Computed values

r²SCAN gives monoclinic N2 Sr1 Zn2 [P2/m, No. 10] (-0.8% uniaxial deformation along [100]) a volume of 14.8 Å³/atom.
GGA-PBEsol gives rhombohedral Bi1 Na1 S2 [R-3m, No. 166] (+1.6% biaxial strain in (0001), no Poisson relaxation) a lowest Γ-point phonon frequency excluding acoustic modes (imaginary reported as negative) of 83.09 1/cm, an average high-frequency dielectric constant of 8.659 and a static refractive index n(0) averaged over directions of 2.943.